Simulation summary

1. amorphous InGaO_x (In/Ga = 1/1), O atom (neighbours Ga at 1.86 Å (which has 4 O), In at 2.11 Å (5 O), In at 2.17 Å (5 O)), defect-free, quenched sample 2, 1 eV broadening, energy scale calibrated to ZnO's measured peak: r2SCAN with half a core hole (remark: such values missed their lab check; a learned potential made the glass) O K-edge onset energy (σ = 0.25 Mb) 531.67 eV, O K-edge XAS centroid (528–548 eV) 538.51 eV, O K-edge XAS peak position (1st of 3 peaks) 533.7 eV, absorption peak position E_peak at the O K edge (peak 2 of 3) 538.1 eV, hν at O K-edge XAS peak 3 of 3 544.6 eV
2. indium phosphide [F-43m, cubic], in shear on (001) along [100], other stresses relaxed: r2SCAN min. phonon freq. (28% shear strain, small-supercell q-points, excl. Γ acoustic modes, imaginary if < 0) 1.40 THz
3. amorphous In-Ga-Zn oxide (In:Ga:Zn = 1:3:6), Zn atom (neighbours O at 1.86, 1.91 and 1.92 Å; nearest metal Zn at 2.98 Å; 2.32 Å from the defect) at an O vacancy (charge +1; the missing O was bonded to 1 In, 1 Ga and 2 Zn; nearest metals Ga at 1.9 Å, Zn at 2.0 Å, Zn at 2.3 Å, In at 2.8 Å and Ga at 3.5 Å): HSE06 on r2SCAN geometries (remark: not checked against measurements; a learned potential made the glass; the isotropic part lacks core polarization; this form is never the stable one in HSE06) isotropic value of the ⁶⁷Zn hyperfine A tensor -6.2 MHz, principal ⁶⁷Zn HFCC (smallest in magnitude) -2.8 MHz, ⁶⁷Zn hyperfine tensor eigenvalue of second-largest magnitude -7.6 MHz, principal value of A(⁶⁷Zn) with the largest magnitude -8.3 MHz
4. a (100) superlattice of rutile TiO2 and HfO2, 1 and 3 cation planes in turn, stress-free, space group P2, the ideal rutile cell's axes: r2SCAN+rVV10 (remark: this method missed its lab check; undoped rutile TiO2 comes out much too soft) frequency of the soft mode polarized along a 205 cm-1, soft-mode frequency along the b axis 205 cm-1, c-axis soft-mode frequency 317 cm-1, soft-mode dielectric strength normalised to the sum over all polar phonons (E ∥ a) 0.11, relative weight of the soft mode in the phonon part of the permittivity (E ∥ b) 0.54, soft-mode fraction of the ionic dielectric constant along c 0.85
5. 211 MAX phase AlCNb2: r2SCAN with spin–orbit coupling (remark: not checked against measurements) electron-phonon coupling constant λ 0.354, λ_tr (∥ a) 0.374, transport electron-phonon coupling strength λ_tr for current along c 0.347, ω_log 26.6 meV
6. IrF3 + O⁻ channel of DEA to gaseous IrOF3: ωB97M-V//ωB97X-D3(BJ) (remark: not checked against measurements; unsure, as CCSD(T) disagrees) reaction threshold energy from thermochemistry at 0 K 2.23 eV
7. amorphous InGaZnO_x (In/Ga/Zn molar ratio 4/2/3), In atom (bonded to 5 O and 1 H; to 6 O without the defect; 1.90 Å from the defect) at an O vacancy holding one H (charge +1; as H on metal; the missing O was bonded to 3 In and 1 Zn; nearest metals In at 2.1 Å, In at 2.3 Å, Zn at 2.4 Å, In at 2.7 Å and Zn at 3.1 Å): r2SCAN (remark: such values missed their lab check, which had only other elements; a learned potential made the glass) ¹¹⁵In NQCC (C_Q) -114 MHz, quadrupolar asymmetry parameter η_Q 0.76
8. HCHO* → HCO* + H* on Mo(321): optB88-vdW//rev-vdW-DF2 (remark: the same calculation in rev-vdW-DF2 missed its lab check) activation energy from the adsorbed reactant 0.52 eV, transition-state energy referenced to the vapor-phase reactant -1.94 eV
9. amorphous SiO2 surface at a coverage of 4.1 Si-CH3 groups per nm², C atom (in a molecule with no bond to the surface; bonded to 3 C and Hf; one of 2 alike) of intact adsorbed Hf(MeCp)2Me(OMe), coverage 0.69 per nm²: r2SCAN ΔSCF on r2SCAN+rVV10 geometries (remark: not checked against measurements; one small patch, and a learned potential made the glass) core-level C 1s binding-energy shift (relative to C bonded to 3 C and Hf in gaseous Hf(MeCp)2Me(OMe)) -0.90 eV, initial-state part of the C 1s shift (relative to C bonded to 3 C and Hf in gaseous Hf(MeCp)2Me(OMe)) -0.36 eV, final-state (screening) part of the C 1s shift (relative to C bonded to 3 C and Hf in gaseous Hf(MeCp)2Me(OMe)) -0.54 eV
10. CrB-type VB [Cmcm], r2SCAN structure, axes c < a < b: r2SCAN + Boltzmann transport with a constant mean free path (remark: this method missed its lab check) apparent Hall density at T = 295 K based on the magnitude of the average R_H 1.04 ×10²² cm⁻³, Hall mobility at 295 K divided by the mean free path in nm 4.48 cm2/V·s
11. CH3CO* → CH3C* + O* on Rh(111): optB88-vdW//rev-vdW-DF2 (remark: the same calculation in rev-vdW-DF2 missed its lab check) activation energy from the adsorbed reactant 1.36 eV
12. amorphous Si3N4 with 4.3 NH2 and 4.3 NH per nm², reaction [C2H3O2]* + HfCp2Cl2 → Cl* + [C2H3O2]Hf(C5H5)2Cl (HfCp2Cl2 = dichlorobis(cyclopentadienyl)hafnium) at a full inhibitor layer of acetic acid (bound by AcOH + NH2* → C2H3O2* + NH3; 4.3 per nm²), 1.16 nm² cell: rev-vdW-DF2//r2SCAN+rVV10 (remark: not checked against measurements; from a constrained structure, not a true saddle; its edge-sharing tetrahedra may be unusually reactive; one patch of a glass that a learned potential made; the slab has a lower form) energy of the transition state with respect to the separated reactants 1.65 eV, E_a from the adsorbed state 2.43 eV
13. gas-phase dissociation ZnMe(iBu)⁺ → ZnMe + iBu⁺ (rearranged): ωB97M-V//ωB97X-D3(BJ) (remark: not checked against measurements) dissociation energy at 0 K 1.01 eV
14. perovskite-phase SrTiO3 with Ca occupying 4 of the Sr sites in 8 formula units, one quasi-random cell, (110) film clamped to the lattice of SrRuO3, space group P1, pseudocubic axes a ≤ b: PBEsol (remark: the same calculation in PBEsol on the r2SCAN+rVV10 structure missed its lab check; functionals give different space groups; for one orientation of the dopants) ε_∞ along a 6.02, ion-clamped dielectric constant along b 5.49, optical permittivity ε_∞ along c 5.99
15. freestanding (111)-oriented nonpolar Pbcn HfO2 thin film with a thickness of 5 cation layers, indexed on a 4.9 × 5.7 × 5.2 Å cell, with 4 H2O taken up on each face per 48 Å² cell: one-shot HSE06 on r2SCAN+rVV10 orbitals and geometries (remark: this method missed its lab check; some molecules are loosely bound and turn easily; sensitive to the arrangement of H; the k-mesh can miss a band edge) ionization energy (IE) from the bulk VBM to the higher of the two faces' vacuum levels 8.04 eV, bulk-referenced ionization potential on the side with the lower vacuum level 7.62 eV
16. amorphous In-Ga-Zn oxide (In:Ga:Zn = 5:1:6), O atom (bonded to 2 In, 1 Ga and 1 Zn; 2.64 Å from the defect) at an O vacancy holding one H (charge -1; as H on metal; the missing O was bonded to 1 In, 1 Ga and 2 Zn; nearest metals Zn at 2.0 Å, In at 2.1 Å, Zn at 2.3 Å, Ga at 2.4 Å and Zn at 2.9 Å): HSE06 on r2SCAN geometries (remark: such values missed their lab check; a learned potential made the glass; it may ionize in a larger cell; metals trap two of the electrons, and in HSE06 such forms are almost never as stable as charge +1) NQCC C_Q for ¹⁷O 3.24 MHz
17. aqueous-phase reaction of OH⁻ with Ge(GeH3)F2-GeH3 (Ge cluster model) that breaks the Ge-Ge bond, 3 further explicit waters, etchant at 1 mol/L, associative path: r2SCAN-D4/SMD//B3LYP-D4 (remark: this method missed its lab check; the change with temperature is unreliable; ωB97M-V's barriers for Ge and SiGe are far above those from measured etch rates) log10 of the per-bond transition state theory rate in s⁻¹ at 80 °C in 1 M etchant -1.2
18. tantalum [Im-3m, cubic], Ti_Ta at the 1/2⟨111⟩ screw dislocation, Burgers vector 1/2⟨111⟩, line along ⟨111⟩, one defect per 8.5 Å of line: PBEsol (remark: the same calculation in r2SCAN missed its lab check) defect–dislocation binding energy, positive for attraction 0.17 eV
19. an isolated pair of neutral Tc and Hf atoms, lowest electronic state found, spin-unrestricted: scalar-relativistic r2SCAN net number of unpaired spins at a separation of 0.8 Å 1, net number of unpaired spins at a separation of 0.9 Å 1, net number of unpaired spins at a separation of 1 Å 1, net number of unpaired spins at a separation of 1.1 Å 1, net number of unpaired spins at a separation of 1.2 Å 1, net number of unpaired spins at a separation of 1.3 Å 1
20. gas-phase dissociative ionization e⁻ + AlHMe2 → AlMe2 + H⁺ + 2 e⁻: PBE0-D3(BJ)//ωB97X-D3(BJ) (remark: not checked against measurements) reaction threshold energy from thermochemistry at 0 K 17.04 eV
21. the reaction SiN(CH3)2* → N(CH3)2* + Si* on Si-terminated TaSi2(10-12): rev-vdW-DF2 (remark: this method missed its lab check) activation energy from the adsorbed reactant 0.76 eV
22. amorphous In-Ga-Zn oxide (In:Ga:Zn = 2:1:2), O atom (of a hydroxyl; neighbours Zn at 1.91 Å (which has 4 O), Zn at 2.03 Å (4 O), In at 2.28 Å (6 O); H at 1.017 Å; 1.02 Å from the defect) at interstitial H (charge -1; as a hydroxyl; nearest metals Zn at 2.4 Å, In at 2.5 Å, Zn at 2.7 Å, Zn at 2.7 Å and In at 2.9 Å): HSE06 on r2SCAN geometries (remark: such values missed their lab check; a learned potential made the glass; metals trap two of the electrons, and in HSE06 such forms are almost never as stable as charge +1; includes a lasting rearrangement of the glass) NQCC C_Q for ¹⁷O -4.52 MHz, quadrupolar asymmetry parameter η_Q 0.89
23. amorphous MoO3 with 4.1 OH per nm² (a model of molybdenum's native oxide), reaction O-H* + Ru(tmm)(CO)3 → O-Ru(CO)3(tmm·H)* (Ru(tmm)(CO)3 = tricarbonyl(trimethylenemethane)ruthenium) at a full inhibitor layer of 3-hexyne (bound by hexyne + H* → C6H11*; 2.7 per nm²), 1.46 nm² cell: rev-vdW-DF2//r2SCAN+rVV10 (remark: not checked against measurements; a structure isn't fully relaxed; from a constrained structure, not a true saddle; one patch of a glass that a learned potential made) energy of the transition state with respect to the separated reactants 1.66 eV, E_a from the adsorbed state 2.13 eV, ΔE_TS = E_TS(with inhibitor) − E_TS(without inhibitor), best site on each surface 1.48 eV
24. a bilayer of MoSSe (S-Mo-Se from the bottom) in AbA CbC stacking, sites lettered from the bottom, anions in capitals: LDA (remark: not checked against measurements) total energy referenced to the AbA BaB-stacked structure 30.00 meV per unit cell, distance from the top atomic plane of the lower layer to the bottom atomic plane of the upper layer 3.086 Å, change in electrostatic potential from the bottom vacuum to the top vacuum 1296.1 mV, interlayer shear mode of rigid layers 14.5 cm-1, interlayer breathing mode frequency in the rigid-layer approximation 28.2 cm-1
25. gas-phase reaction Si(OiPr)4 → Si(OiPr)3 + OiPr: ωB97M-V//PBE0-D3(BJ) (remark: not checked against measurements) reaction enthalpy for bond cleavage at 298 K 537.7 kJ mol⁻¹, ΔG (298 K, 1 bar) 473 kJ mol⁻¹, ΔG (500 K, 1 bar) 427 kJ mol⁻¹, ΔG (700 K, 1 bar) 380 kJ mol⁻¹
26. amorphous Al2O3 surface bearing 7.2 OH groups per nm², Mo(CO)6 adsorbed on a full inhibitor layer of methanethiol (bound by MeSH + OH* → CH3S* + H2O; 4.5 per nm²), less one molecule per cell,, 1.11 nm² cell, gas at 10 Pa: transition-state theory on HSE06-D3(BJ)//r2SCAN+rVV10 (remark: not checked against measurements; one patch of a glass that a learned potential made; the slab has a lower form; with estimated vibrations) lg θ_eq for molecular adsorption at 250 °C, with no reactions considered -5.3
27. reaction Mo((CH3)3CN)N* → MoN* + (CH3)3CN* on Mo/N-terminated β-Mo2N(001): rev-vdW-DF2 (remark: this method missed its lab check; the program warned about an electronic state) activation energy from the adsorbed reactant 0.93 eV
28. low-density amorphous InGaZnO4 (5.53 g/cm³), O atom (bonded to 1 Ga and 2 Zn at 1.84 to 1.95 Å), defect-free, quenched sample 8: LAK on r2SCAN geometries (remark: such values missed their lab check; a learned potential made the glass) NQCC C_Q for ¹⁷O 5.18 MHz
29. Ru_Al in CuAl2(001) (θ phase, Al termination, depth 4.7 Å): RPBE on rescaled rev-vdW-DF2 geometries (remark: the same calculation in rev-vdW-DF2 missed its lab check on pure metals) substitutional formation energy E_form (Ru supplied by solid ruthenium, Al removed to solid aluminum) -0.15 eV
30. amorphous InZnO_x (In/Zn = 1/5), Zn atom (bonded to 4 O; 3.88 Å from the defect) at an O vacancy (charge 0; the missing O was bonded to 1 In and 3 Zn; nearest metals Zn at 1.7 Å, Zn at 1.8 Å, Zn at 2.1 Å, In at 2.2 Å and Zn at 2.9 Å): r2SCAN (remark: not checked against measurements; a learned potential made the glass; it may ionize in a larger cell; with the core hole its sign may differ) initial-state contribution to the Zn 1s binding energy shift from the average over Zn atoms in the defect-free film 0.06 eV, Zn 1s BE shift (initial state only, same atom, defective minus pristine) 0.08 eV
31. polar orthorhombic (Pca21) Hf0.5Zr0.5O2 with Y on 6.25% of the cation sites and Ta on 6.25% of the cation sites, (001) film at -2% biaxial strain, one quasi-random Hf14Zr14Y2Ta2O64 cell: PBEsol (remark: not checked against measurements) direction-averaged clamped-strain static permittivity 23.1, ε_⊥ (static, normal to the film plane, fixed strain) 24.1, mean electronic dielectric constant 5.35, low-frequency dielectric constant along [100], the long axis, at constant strain 20.3, static dielectric tensor component ε_22 at constant strain 24.8, clamped static relative permittivity along the polar axis c 24.1
32. the gas-phase dissociation PMe2⁺ → PMe + CH3⁺: ωB97M-V//ωB97X-D3(BJ) (remark: not checked against measurements) dissociation energy at 0 K 4.92 eV